Simulation summary

| crystal | symmetry | method | formation energy [eV per atom] |
|---|---|---|---|
| Ti5InBi2 | I4/mcm | r2SCAN | -0.24 |